{"formula": "monoclinic Pd2NiF8", "sg": "C2/m", "case": "(100) slab, d_slab = 13.4 Å", "xc": "SOGGA", "remark": "not the ground state; doubtful: the run may have ended in a false, metastable or unconverged electronic or spin state", "workfunction [eV]": 6.7}
{"formula": "TiIrCoAl", "sg": "P4mm", "case": "(110) surface, 4.3 Å film", "xc": "HSE03", "workfunction [eV]": 4.7}
{"formula": "monoclinic Sc2Zr2N3", "sg": "C2/m", "case": "(001) slab, d_slab = 5.4 Å", "xc": "DFT (PBEsol)", "workfunction [eV]": 3.5}
{"formula": "PdCu4Zn5", "case": "(110) film, about 8 Å thick, with Cd for the outermost Zn", "xc": "DFT (PBEsol)", "workfunction [eV]": 4.4}